DFT results

AlBiCu₂S₄ (#121)
functional: DFT (r2SCAN)
S 3p electron count per atom (filled states): 4.8
occupied S 3p band centre relative to the VBM: -3.84 eV

CaTcO4Br (C2/m)
functional: DFT (r2SCAN)
Tc 4d electron count per atom (filled states): 4.2
occupied Tc 4d band centre relative to the VBM: -5.91 eV
O 2p electron count per atom (filled states): 4.7
occupied O 2p band centre relative to the VBM: -3.55 eV
Br 4p electron count per atom (filled states): 5.7
occupied Br 4p band centre relative to the VBM: -0.55 eV

C₁₈H₁₆N₆ (#14)
functional: r²SCAN+rVV10
C 2p electron count per atom (filled states): 2.8
occupied C 2p band centre relative to the VBM: -5.41 eV
H 1s electron count per atom (filled states): 0.7
occupied H 1s band centre relative to the VBM: -6.32 eV
N 2p electron count per atom (filled states): 3.5
occupied N 2p band centre relative to the VBM: -4.37 eV

BiPtZr₆ (#200)
functional: DFT (r2SCAN)
Bi 6p electron count per atom (filled states): 3.5
band center ε_6p − EF of occupied Bi states: -3.85 eV

La₄Zn₃ (#166)
functional: DFT (r2SCAN)
La 5d electron count per atom (filled states): 2.6
band center ε_5d − EF of occupied La states: -1.27 eV
La 4f electron count per atom (filled states): 0.1
band center ε_4f − EF of occupied La states: -0.77 eV
Zn 3d electron count per atom (filled states): 9.9
band center ε_3d − EF of occupied Zn states: -7.08 eV

Co₂NbZr (#11)
functional: DFT (r2SCAN)
Zr 4d electron count per atom (filled states): 3.1
band center ε_4d − EF of occupied Zr states: -2.14 eV
Nb 4d electron count per atom (filled states): 4.4
band center ε_4d − EF of occupied Nb states: -2.49 eV
Co 3d electron count per atom (filled states): 7.8
band center ε_3d − EF of occupied Co states: -2.08 eV

MnO₂₄P₆Ti₃V₂ (#146)
functional: r²SCAN+U
Mn 3d electron count per atom (filled states): 5.2
occupied Mn 3d band centre relative to the VBM: -2.08 eV
Ti 3d electron count per atom (filled states): 1.9
occupied Ti 3d band centre relative to the VBM: -6.18 eV
V 3d electron count per atom (filled states): 3.4
occupied V 3d band centre relative to the VBM: -0.90 eV

K₂O₇P₂Sr (#14)
functional: DFT (r2SCAN)
K 3p electron count per atom (filled states): 6.0
occupied K 3p band centre relative to the VBM: -11.37 eV
P 3p electron count per atom (filled states): 1.1
occupied P 3p band centre relative to the VBM: -4.61 eV
O 2p electron count per atom (filled states): 5.1
occupied O 2p band centre relative to the VBM: -2.29 eV

Al₃F₁₂KRb₂ (#166)
functional: DFT (r2SCAN)
Rb 4p electron count per atom (filled states): 6.0
occupied Rb 4p band centre relative to the VBM: -6.72 eV
K 3p electron count per atom (filled states): 6.0
occupied K 3p band centre relative to the VBM: -8.77 eV
Al 3p electron count per atom (filled states): 0.5
occupied Al 3p band centre relative to the VBM: -3.47 eV

AuCaLaSn (#216)
functional: DFT (r2SCAN)
La 5d electron count per atom (filled states): 2.2
band center ε_5d − EF of occupied La states: -2.61 eV
La 4f electron count per atom (filled states): 0.2
band center ε_4f − EF of occupied La states: -1.61 eV
Au 5d electron count per atom (filled states): 9.7
band center ε_5d − EF of occupied Au states: -4.57 eV

Ge₃Ni₄TiY₂ (#115)
functional: DFT (r2SCAN)
Y 4d electron count per atom (filled states): 2.2
band center ε_4d − EF of occupied Y states: -2.52 eV
Ti 3d electron count per atom (filled states): 2.9
band center ε_3d − EF of occupied Ti states: -1.95 eV
Ni 3d electron count per atom (filled states): 8.8
band center ε_3d − EF of occupied Ni states: -2.31 eV

Al₂PdZr (#62)
functional: DFT (r2SCAN)
Zr 4d electron count per atom (filled states): 3.1
band center ε_4d − EF of occupied Zr states: -2.28 eV
Pd 4d electron count per atom (filled states): 9.3
band center ε_4d − EF of occupied Pd states: -4.16 eV
Al 3p electron count per atom (filled states): 2.3
band center ε_3p − EF of occupied Al states: -3.38 eV

AlRhRuSi (#216)
functional: DFT (r2SCAN)
Si 3p electron count per atom (filled states): 2.6
band center ε_3p − EF of occupied Si states: -5.86 eV

C4H12B10O4 (P-1)
functional: r²SCAN+rVV10
C 2p electron count per atom (filled states): 2.4
occupied C 2p band centre relative to the VBM: -5.47 eV
H 1s electron count per atom (filled states): 0.8
occupied H 1s band centre relative to the VBM: -2.73 eV
B 2p electron count per atom (filled states): 2.2
occupied B 2p band centre relative to the VBM: -2.75 eV

AuBaSb (#187)
functional: r²SCAN+rVV10
Ba 5p electron count per atom (filled states): 6.0
band center ε_5p − EF of occupied Ba states: -14.17 eV
Au 5d electron count per atom (filled states): 9.8
band center ε_5d − EF of occupied Au states: -5.06 eV
Sb 5s electron count per atom (filled states): 1.8
band center ε_5s − EF of occupied Sb states: -9.67 eV

NH4Ti(C2O4)2·2H2O (P6422)
functional: r²SCAN+U+rVV10
N 2p electron count per atom (filled states): 4.2
occupied N 2p band centre relative to the VBM: -8.20 eV
H 1s electron count per atom (filled states): 0.4
occupied H 1s band centre relative to the VBM: -8.42 eV
Ti 3d electron count per atom (filled states): 2.1
occupied Ti 3d band centre relative to the VBM: -2.78 eV

V3O7 (C2/c)
functional: r²SCAN+U
V 3d electron count per atom (filled states): 2.9
occupied V 3d band centre relative to the VBM: -4.30 eV
O 2p electron count per atom (filled states): 4.7
occupied O 2p band centre relative to the VBM: -3.73 eV

CuLa₃Zn₂ (#123)
functional: DFT (r2SCAN)
La 5d electron count per atom (filled states): 2.6
band center ε_5d − EF of occupied La states: -1.67 eV
La 4f electron count per atom (filled states): 0.2
band center ε_4f − EF of occupied La states: -1.10 eV
Cu 3d electron count per atom (filled states): 9.7
band center ε_3d − EF of occupied Cu states: -3.01 eV

C₃Ga₃Nb₄Sc₂ (#15)
functional: DFT (r2SCAN)
Sc 3d electron count per atom (filled states): 1.8
band center ε_3d − EF of occupied Sc states: -2.45 eV
Nb 4d electron count per atom (filled states): 4.1
band center ε_4d − EF of occupied Nb states: -3.17 eV
Ga 4s electron count per atom (filled states): 1.1
band center ε_4s − EF of occupied Ga states: -6.62 eV

FeGaY₂ (#123)
functional: DFT (r2SCAN)
Y 4d electron count per atom (filled states): 2.2
band center ε_4d − EF of occupied Y states: -1.73 eV
Fe 3d electron count per atom (filled states): 6.7
band center ε_3d − EF of occupied Fe states: -2.17 eV
Ga 4s electron count per atom (filled states): 1.2
band center ε_4s − EF of occupied Ga states: -6.21 eV

VZn₂ (#63)
functional: DFT (r2SCAN)
V 3d electron count per atom (filled states): 4.2
band center ε_3d − EF of occupied V states: -1.55 eV
Zn 3d electron count per atom (filled states): 10
band center ε_3d − EF of occupied Zn states: -7.67 eV

Zr2AuGa3 (Fmmm)
functional: DFT (r2SCAN)
Ga 4p electron count per atom (filled states): 2.4
band center ε_4p − EF of occupied Ga states: -3.67 eV

Rh₂SiV (#139)
functional: DFT (r2SCAN)
Rh 4d electron count per atom (filled states): 8.3
band center ε_4d − EF of occupied Rh states: -3.45 eV
V 3d electron count per atom (filled states): 3.8
band center ε_3d − EF of occupied V states: -2.28 eV
Si 3p electron count per atom (filled states): 2.9
band center ε_3p − EF of occupied Si states: -4.65 eV

Au₄GeSn₃Sr₂ (#115)
functional: DFT (r2SCAN)
Au 5d electron count per atom (filled states): 9.7
band center ε_5d − EF of occupied Au states: -4.99 eV
Sn 5s electron count per atom (filled states): 1.6
band center ε_5s − EF of occupied Sn states: -7.47 eV
Sn 5p electron count per atom (filled states): 3.2
band center ε_5p − EF of occupied Sn states: -2.97 eV